Task: estimate the GGA-PBEsol result for the (110) facet of cubic V₃Fe (space group Pm3̄n, No. 223) (non-spin-polarized).
Answer: γ_surf 3.4 J/m²

Task: estimate the r2SCAN meta-GGA result for the (111) facet of orthorhombic potassium trisulfide (K₂S₃) (space group Cmc2₁, No. 36).
Answer: γ_surf 0.2 J/m²

Task: estimate the r2SCAN meta-GGA result for the (110) facet of monoclinic Mg₄CuIn (space group C2/c, No. 15).
Answer: γ_surf 0.7 J/m²

Task: estimate the HSE06 hybrid DFT result for trigonal Na₂CdTeS (space group P3m1, No. 156).
Answer: calculated electronic band gap 2.2 eV

Task: estimate the HSEsol result for wurtzite magnesium telluride (space group P6₃mc, No. 186).
Answer: ΔH_f -1.0 eV/atom
As measured, it has a formation enthalpy of -209.3 kJ/mol (wurtzite, 298 K).

Task: estimate the r2SCAN meta-GGA result for cubic LaYMg₄ (space group F4̄3m, No. 216).
Answer: logarithmic moment ω_log of the Eliashberg spectral function at the r2SCAN level 10.4 meV, London magnetic penetration depth of the defect-free crystal from r2SCAN 77 nm, clean-limit coherence length (r2SCAN) 70 nm, Fermi-surface variation of the superconducting energy gap Δ calculated with r2SCAN 21 % and r2SCAN-calculated λ × mean-squared phonon energy 151 meV²

Q: What does r2SCAN+rVV10 give for orthorhombic CuMg₂AlSe₄ (space group Pmn2₁, No. 31)?
A: The total magnetic moment per atom is 0.0 μ_B/atom.

Task: estimate the r2SCAN meta-GGA result for tetragonal ErZrMn₄Si₄ (space group P4/mmm, No. 123).
Answer: B_0 148 GPa

Q: What does HSE06 hybrid DFT give for γ-Y2Si2O7 (space group P21/c)?
A: The calculated E_g (direct) is 6.80 eV.

Task: estimate the r2SCAN+rVV10 result for monoclinic ScHf₂N₃ (space group C2/m, No. 12).
Answer: difference in reflectivity between polarization directions at a wavelength of 633 nm 1 points

Q: What does r2SCANh, of the electrons alone, at long wavelengths give for monoclinic Rb₂ThMo₃O₁₂ (space group C2/c, No. 15)?
A: The n_max − n_min is 0.089 and the optical index n is 1.791.

Task: estimate the HSE06 hybrid DFT result for tetragonal ZnBeO₂ (space group I4̄2d, No. 122).
Answer: calculated E_g (direct) 4.62 eV